Computed values

crystal; symmetry; functional; remark; result
Zr5Se; C2/m; DFT (r2SCAN); -; ΔEf -0.3 eV/atom
Pd3Bi2S2; I2_13; HSE06 with spin-orbit coupling; -; HSE06 energy gap without minus with spin-orbit interaction 0.00 eV
Rh3TlSnS2 (0001) surface; R-3m; r2SCAN+rVV10; may be polar; specific surface energy 0.9 J m⁻²
CsAsSe3; P2_1; r2SCAN+rVV10; -; ΔEf -0.6 eV/atom